Compound	Symmetry	Method	Cell volume per atom [Å^3/atom]
HfZrAs	Pnma	r2SCAN meta-GGA	19.6
sodium lead scandium chloride (NaPbScCl<sub>6</sub>)	P-31c	r2SCAN+rVV10	26.7
barium aluminum ruthenium oxide (BaAlRuO<sub>6</sub>)	P312	r2SCAN meta-GGA	14.0
La<sub>4</sub>P<sub>3</sub>Te	P6<sub>3</sub>/mmc	r2SCAN+rVV10	29.2